Calculated properties

## hafnium oxide [Pca2$_{1}$], hydrogen at an interstitial site, most stable configuration of each charge state
HSE06 results
remark: not checked against measurements
lowest of the three principal elastic dipole components, charge -1, Fermi level pinned to the VBM (positive = lattice dilation): -1.1 eV
intermediate principal value of the elastic dipole tensor (positive = expansive) for charge state -1, Fermi level at the VBM: 6.5 eV
highest principal component of the elastic dipole tensor, P$_{max}$ (charge state -1, Fermi level at the valence band maximum, positive for expansion of the host): 8.7 eV